Computed values

Within PET-MAD-S 1.6 (machine-learned potential), the (110) facet of Au₃In₃Sn₂ (Pmm2) (4.8 Å film) is found to have a surface energy of 0.39 J/m2.

Within HSE06, the (111) surface of Rh6Al2B (Fm-3m) (18.0 Å film) is found to have a work function of 4.78 eV.

The neutral point defect Hf(Zr) in ordered CaHf₀.₅Zr₀.₅Sb₂ (P2/m) (32-atom cell, from the pure elements) was studied in SCAN+rVV10 (remark: doubtful: it includes the strain energy of another functional's geometry), where its formation energy equals 0.46 eV.

Within r2SCAN, substitutional vanadium on the Ru site in marcasite-type RuN₂ (1 in 8) is found to have a density of states within about 0.4 eV of the Fermi level of 0.508 states/eV per atom, a spin polarisation near the Fermi level of 7.56 %, a net spin moment of the cell of 1.386 μB and a largest spin moment on one atom of 1.199 μB.